First-principles data

Formula; Case; Functional; Remark; Result
low-cristobalite SiO2 (101) facet terminated by single silanols at 4.9/nm²; "C atom (in C8H17FeN2; bonded to 3 H and C; C-C 1.53 Å; one of 4 alike) of the adsorbed product of the step O-H* + Fe(iPr-amd)2 → O-Fe(iPr-amd)* + HiPr-amd (iPr-amd = N,N'-diisopropylacetamidinato), adsorbed at a surface density of 0.61 × 10¹⁴ per cm²"; r²SCAN+rVV10; the product may have lower forms; "d_C-H 1.09 Å; perpendicular height above the outermost heavy atom of the adsorbate-free substrate 1.8 Å"
bare monoclinic HfO2(-111); "C atom (bonded to H, 2 C and Pt; one of 4 alike) of intact adsorbed Pt(MeCp)Me3, coverage 0.76 per nm²"; r²SCAN+rVV10; -; "d_C-H 1.08 Å; shortest C-C bond distance 1.42 Å; d_max(C–C) 1.44 Å; d_C-Pt 2.30 Å; perpendicular height above the outermost heavy atom of the adsorbate-free substrate 4.8 Å"
(2×1)-reconstructed Si0.5Ge0.5(100) with each dimer atom capped by a single Cl; "C atom (in C2H6, which has no bond to the surface; bonded to 3 H and C; one of 2 alike) of reacted InMe3 (split into CH3ClIn (with Cl from the slab, on Si) and C2H6 (with no bond to the surface)), adsorbed at a surface density of 0.82 × 10¹⁴ per cm²"; r²SCAN+rVV10; "one random arrangement of the alloy; other products may be lower"; "d_C-H 1.09 Å; bond distance R(C–C) 1.52 Å; perpendicular height above the outermost heavy atom of the adsorbate-free substrate 3.8 Å"
hydroxylated α-Al2O3(0001) slab carrying 15.3 bridging OH groups per square nanometer of surface; "C atom (in a molecule with no bond to the surface; bonded to 2 H and 2 C; one of 2 alike) of intact adsorbed trimethyl(pyrrolidino)silane, adsorbed at a surface density of 0.73 × 10¹⁴ per cm²"; r²SCAN+rVV10; -; "d_C-H 1.09 Å; shortest C-C bond distance 1.52 Å; d_max(C–C) 1.53 Å; perpendicular height above the outermost heavy atom of the adsorbate-free substrate 3.1 Å"
(2×2)-O/Ru(0001) (0.25 ML, hcp hollow); "C atom (bonded to 3 H and C; 2.9 Å above the adsorbate-free surface's top heavy atom; one of 2 alike) of intact adsorbed SiH2(NEt2)2, adsorbed at a surface density of 0.57 × 10¹⁴ per cm²"; r²SCAN+rVV10; "partly dissociated, with a bond stretched by over 18%; at best metastable, as a reacted form is lower; a bond of the surface opens"; "d_C-H 1.09 Å; bond distance R(C–C) 1.52 Å"
Mo(110)-(2×1) with 0.5 ML of O in threefold hollow sites; "C atom (in C4H9O; bonded to 3 H and C; one of 3 alike) of reacted Hf(OtBu)4 (split into C12H27HfO3 (on O) and C4H9O (on Mo)), adsorbed at a surface density of 0.55 × 10¹⁴ per cm²"; r²SCAN+rVV10; other products may be lower; "d_C-H 1.09 Å; bond distance R(C–C) 1.51 Å; perpendicular height above the outermost heavy atom of the adsorbate-free substrate 2.8 Å"
bare β-Si3N4(10-10); "C atom (in CH3; bonded to 3 H, and to Si of the surface; one of 2 alike) of reacted AlMe3 (split into CH3Al (on N) and 2 × CH3 (on Si)), coverage 0.76 per nm²"; r²SCAN+rVV10; other products may be lower; "d_C-H 1.09 Å; C–Si bond length to the surface 1.84 Å; perpendicular height above the outermost heavy atom of the adsorbate-free substrate 2.4 Å"